{"formula": "Hf2ZrAlN", "sg": "Cmcm", "xc": "r2SCAN", "Hf-5d N(E_F) per eV per Hf atom": 0.66, "Zr-4d N(E_F) per eV per Zr atom": 0.69, "Al-3p N(E_F) per eV per Al atom": 0.15, "N-2p N(E_F) per eV per N atom": 0.048}
{"formula": "HgNi2S3", "sg": "P-3m1", "xc": "r2SCAN", "mean imaginary part of the interband dielectric function from 800 to 2500 nm": 23}
{"formula": "AgPdP2O7", "sg": "C2", "xc": "r2SCAN", "44 component of the elastic stiffness tensor in Voigt notation [GPa]": 67.8, "55 component of the elastic stiffness tensor in Voigt notation [GPa]": 55.5, "66 component of the elastic stiffness tensor in Voigt notation [GPa]": 30.9, "15 component of the elastic stiffness tensor in Voigt notation [GPa]": -1.4, "25 component of the elastic stiffness tensor in Voigt notation [GPa]": 37.8, "35 component of the elastic stiffness tensor in Voigt notation [GPa]": 26.1}
{"formula": "Ag3MnSc3S8", "sg": "R-3m", "xc": "r2SCAN", "band center ε_3p − E_VBM of occupied S states [eV]": -2.87}
{"formula": "Y3Ni6Sn5", "sg": "Immm", "xc": "r2SCAN", "number of electrons in occupied 5p states per Sn atom": 3.0, "occupied Sn 5p band centre relative to E_F [eV]": -3.22}
{"formula": "Tl4US4", "sg": "C2/m", "xc": "r²SCAN+rVV10", "energy above the convex hull [meV/atom]": 0.0, "cohesion energy [eV per atom]": 4.02, "density [g/cc]": 7.86}
{"formula": "Pr2B5", "sg": "C2/c", "xc": "r2SCAN", "46 component of the elastic stiffness tensor in Voigt notation [GPa]": -37.0}
{"formula": "Cr5FeIr6", "sg": "Immm", "xc": "r2SCAN", "number of electrons in occupied 3d states per Cr atom": 5.0, "occupied Cr 3d band centre relative to E_F [eV]": -2.06, "number of electrons in occupied 3d states per Fe atom": 6.5, "occupied Fe 3d band centre relative to E_F [eV]": -3.41, "number of electrons in occupied 5d states per Ir atom": 7.9, "occupied Ir 5d band centre relative to E_F [eV]": -3.27}